Computed values

r2SCAN predicts that Be3Sb2 in Ia-3 has a density ρ of 4.70 g/cm3, a cohesive energy Ec of 3.03 eV/atom and a DOS at EF of 0.012 per eV per atom.
r2SCAN gives RbIrF6 in R-3 a density ρ of 5.15 g/cm3, an E_compound − E_competing phases of -65 meV per atom and a cohesive energy Ec of 3.79 eV/atom.